At the HSE06//r2SCAN+rVV10 level, the reaction O(surface) + 2 HF(g) → 2 F(surface) + H2O(g) on fluorinated rutile SnO2(110), with 4.7 terminal F and 4.7 bridging F per nm², after replacing 4.7 O per nm² by 2 F each (1.29 nm² cell) (remark: not checked against measurements; a rebuilt layer, which a real surface needn't reach; sensitive to the slab's thickness) shows a mean ΔE$_{rxn}$ from zero up to this coverage of -0.19 eV and an interval-averaged reaction energy (coverage from 3.1/nm² to the current coverage) of -0.04 eV.